DFT results

Compound; Symmetry; System; Functional; Remark; Result
Li2PdAl; F-43m; -; PBEsol; doubtful; "D(E) averaged from about 0.2 eV below to about 0.2 eV above E_F 0.366 states/eV per atom; average electron speed at the Fermi level 8.544 10⁵ m/s"
RbScSSe; R3m, #160; in the unit cell of KScSSe; MS2; -; computed band-gap energy 1.90 eV
In5GaN3As3; P3m1, #156; pressure: 5 GPa; r2SCAN; -; "lattice parameter along the a axis 3.495 Å; lattice parameter c 18.48 Å; density 7.735 g/cm3; average distance from each atom to its closest neighbor 2.474 Å; minimum first-shell coordination distance d_min of N 2.352 Å; longest N–neighbour distance in the first coordination sphere 2.409 Å"
Cu6MoO8; Pm-3, #200; -; SevenNet-0 (machine-learned potential); -; "Hill shear modulus 16.99 GPa; isotropic Young's modulus in the Voigt–Reuss–Hill (VRH) scheme 48.72 GPa; stiffness matrix element C11 196.6 GPa; stiffness matrix element C12 86.18 GPa; stiffness matrix element C44 5.49 GPa; ν_VRH 0.434"
Ge4STe3; R3m; -; rSCAN; doubtful: the gap is so narrow that the bands may be inverted; electron band mass 0.25 m_e
Hf2GeSiO8; I-4; +1.5% biaxial strain in the (001) plane; SevenNet-0 (machine-learned potential); -; "energy relative to the unstrained structure 6.325 meV/atom; average in-plane normal stress (+ tensile, − compressive) 6.498 GPa"
Ba2CuFeO3S; P4/nmm; -1.2% biaxial strain in the (100) plane; r2SCAN; -; "lattice parameter c 16.31 Å; density 6.012 g/cm3; average distance from each atom to its closest neighbor 2.246 Å; minimum first-shell coordination distance d_min of O 1.888 Å; longest O–neighbour distance in the first coordination sphere 2.050 Å; strain perpendicular to the (100) plane 1.056 %"
SiAsS3; C2/m, #12; -; LDA; -; electron band mass 0.46 m_e